[r²SCAN+rVV10] bare Ru(0001), surface Ru atom (bonded to 9 Ru, and to C of the adsorbate; level with the adsorbate-free surface's top heavy atom; one of 4 alike) beside intact adsorbed PhSH, coverage 0.99 per nm² (remark: at best metastable, as a reacted form is lower): shortest bond length Ru-Ru = 2.60 Å, longest bond length Ru-Ru = 2.76 Å, bond length Ru-C (to the adsorbate) = 2.17 Å